DFT results

PBEsol+DMFT predicts that a neutral tungsten-on-titanium antisite defect in tetragonal Ti2WAl in P4/mmm, no. 123 (32-atom cell) has a maximum dynamically screened moment of a d shell in the paramagnetic state of 0.100 Bohr magnetons and a largest instantaneous d-shell magnetic moment of 1.616 Bohr magnetons. PBEsol+DMFT predicts that double perovskite In2MnNiO6 has a maximum dynamically screened moment of a d shell in the paramagnetic state of 2.968 Bohr magnetons and a largest instantaneous d-shell magnetic moment of 3.149 Bohr magnetons. PBEsol+DMFT gives orthorhombic CrPdAs in Pnma, no. 62 a maximum dynamically screened moment of a d shell in the paramagnetic state of 3.484 Bohr magnetons and a largest instantaneous d-shell magnetic moment of 3.737 Bohr magnetons. PBEsol+DMFT predicts that the orthorhombic Ti5Co6Zn(001) surface in Immm, no. 71 (6.2 Å film) has a maximum dynamically screened moment of a d shell in the paramagnetic state of 0.166 Bohr magnetons, a largest instantaneous d-shell magnetic moment of 1.647 Bohr magnetons and a quasiparticle mass enhancement 1/Z of 1.329. PBEsol+DMFT gives tetragonal ZrTiPd in P4/nmm, no. 129 a maximum dynamically screened moment of a d shell in the paramagnetic state of 0.121 Bohr magnetons and a largest instantaneous d-shell magnetic moment of 1.666 Bohr magnetons. PBEsol+DMFT gives a neutral H interstitial in TbFe4Al8 in I4/mmm (26-atom cell) a maximum dynamically screened moment of a d shell in the paramagnetic state of 1.038 Bohr magnetons and a largest instantaneous d-shell magnetic moment of 1.925 Bohr magnetons. PBEsol+DMFT gives vanadium on the gold site in yuanjiangite (AuSn) (1 in 16) a maximum dynamically screened moment of a d shell in the paramagnetic state of 3.001 Bohr magnetons and a largest instantaneous d-shell magnetic moment of 3.287 Bohr magnetons. PBEsol+DMFT predicts that Si substituting for Al (site 2 of 4) in Hf3NbAl8 in Cm (1 in 24) has a maximum dynamically screened moment of a d shell in the paramagnetic state of 0.126 Bohr magnetons and a largest instantaneous d-shell magnetic moment of 1.746 Bohr magnetons. PBEsol+DMFT predicts that monoclinic titanium(II) chloride (TiCl2) in Cm, no. 8 has a maximum dynamically screened moment of a d shell in the paramagnetic state of 0.000 Bohr magnetons and a largest instantaneous d-shell magnetic moment of 1.548 Bohr magnetons. PBEsol+DMFT predicts that the (110) surface of TiMn2Al in Fm-3m (4.2 Å film) has a maximum dynamically screened moment of a d shell in the paramagnetic state of 2.633 Bohr magnetons and a largest instantaneous d-shell magnetic moment of 3.074 Bohr magnetons. PBEsol+DMFT predicts that monoclinic Y5MoWS12 in C2, no. 5 has a maximum dynamically screened moment of a d shell in the paramagnetic state of 0.807 Bohr magnetons, a largest instantaneous d-shell magnetic moment of 1.817 Bohr magnetons and a quasiparticle mass enhancement 1/Z of 1.560. PBEsol+DMFT gives arsenopyrite-type FeAsSe a maximum dynamically screened moment of a d shell in the paramagnetic state of 0.000 Bohr magnetons and a largest instantaneous d-shell magnetic moment of 1.598 Bohr magnetons. PBEsol+DMFT predicts that monoclinic VHf2Se4S2 in C2/m, no. 12 has a maximum dynamically screened moment of a d shell in the paramagnetic state of 1.231 Bohr magnetons, a largest instantaneous d-shell magnetic moment of 2.021 Bohr magnetons and a quasiparticle mass enhancement 1/Z of 2.090. PBEsol+DMFT predicts that A15 Cr3Rh in Pm-3n has a maximum dynamically screened moment of a d shell in the paramagnetic state of 0.524 Bohr magnetons and a largest instantaneous d-shell magnetic moment of 2.095 Bohr magnetons. PBEsol+DMFT gives orthorhombic CuMnSnSe4 in Imma, no. 74 a maximum dynamically screened moment of a d shell in the paramagnetic state of 4.026 Bohr magnetons and a largest instantaneous d-shell magnetic moment of 4.136 Bohr magnetons. PBEsol+DMFT gives Mo substituting for Zr in CaZr2Pd9 in P4/mmm (1 in 4) a maximum dynamically screened moment of a d shell in the paramagnetic state of 0.566 Bohr magnetons and a largest instantaneous d-shell magnetic moment of 1.982 Bohr magnetons. PBEsol+DMFT predicts that scandium on the tantalum site in orthorhombic TaFeAs in Pnma, no. 62 (1 in 8) has a maximum dynamically screened moment of a d shell in the paramagnetic state of 0.229 Bohr magnetons and a largest instantaneous d-shell magnetic moment of 1.725 Bohr magnetons. PBEsol+DMFT gives tetragonal Cs2RuCl5Br in I4mm, no. 107 a maximum dynamically screened moment of a d shell in the paramagnetic state of 1.757 Bohr magnetons and a largest instantaneous d-shell magnetic moment of 2.137 Bohr magnetons. PBEsol+DMFT predicts that the (100) surface of Pd8Ag in I4/mmm (8.3 Å film) has a maximum dynamically screened moment of a d shell in the paramagnetic state of 0.157 Bohr magnetons, a largest instantaneous d-shell magnetic moment of 0.721 Bohr magnetons and a quasiparticle mass enhancement 1/Z of 1.284. PBEsol+DMFT predicts that orthorhombic CoPd5 in Cmmm, no. 65 has a maximum dynamically screened moment of a d shell in the paramagnetic state of 1.916 Bohr magnetons and a largest instantaneous d-shell magnetic moment of 2.011 Bohr magnetons. PBEsol+DMFT predicts that tetragonal NiCu4Ag2Zn in P4/mmm, no. 123 has a maximum dynamically screened moment of a d shell in the paramagnetic state of 0.199 Bohr magnetons, a largest instantaneous d-shell magnetic moment of 0.975 Bohr magnetons and a quasiparticle mass enhancement 1/Z of 1.425. PBEsol+DMFT gives a neutral vacancy on the iron sublattice in tetragonal ScFeAl2 in P4/mmm, no. 123 (32-atom cell) a maximum dynamically screened moment of a d shell in the paramagnetic state of 0.536 Bohr magnetons and a largest instantaneous d-shell magnetic moment of 1.711 Bohr magnetons. PBEsol+DMFT gives a neutral copper-on-nickel antisite defect in rhombohedral Ni3Cu3S8 in R-3m, no. 166 (28-atom cell) a maximum dynamically screened moment of a d shell in the paramagnetic state of 0.142 Bohr magnetons and a largest instantaneous d-shell magnetic moment of 1.137 Bohr magnetons. PBEsol+DMFT predicts that monoclinic Ru3CoNi2 in Cm, no. 8 has a maximum dynamically screened moment of a d shell in the paramagnetic state of 0.360 Bohr magnetons, a largest instantaneous d-shell magnetic moment of 1.575 Bohr magnetons and a quasiparticle mass enhancement 1/Z of 1.464.